Task: estimate the r²SCAN+rVV10 result for Zr2N(101) (P42/mnm, No. 136).
Answer: work function 3.1 eV

Task: estimate the r²SCAN+rVV10 result for BaIn2Te4 (Cccm).
Answer: volume 38 Å³ per atom

Task: estimate the r²SCAN+rVV10 result for MgCr2F12 (R-3, No. 148).
Answer: barrier to sliding 1.40 meV/Å² and barrier to sliding, at the harder gap if there are two 1.40 meV/Å²

Task: estimate the r²SCAN result for ZnTaO3 (P-1, No. 2).
Answer: bulk modulus 161 GPa